First-principles data

NV⁻ defect with C(side) in 3C-SiC strained by (+1.2, +2, −2)% by r2SCAN energies of spin-polarised determinants => zero-spin state above the triplet 0.057 eV
negatively charged NV defect in diamond subjected to a strain ε = (+2%, +2%, +2%) by r2SCAN with broken-symmetry determinants => zero-spin state above the triplet 0.28 eV